Calculations on a 4H-SiC channel with an a-Zn0.7Sc0.3O0.7N0.3 dielectric with dielectric-dependent PBE0 (remark: a learned potential made the glass) yield a calculated gate dielectric bandgap of 2.848 eV. Calculations on WSeS/HfSe2 bilayer with r2SCAN+rVV10 yield a binding energy per unit area of 15.61 meV/Å^2, a van der Waals gap of 3.424 Å and an interlayer dipole step of -0.017 eV.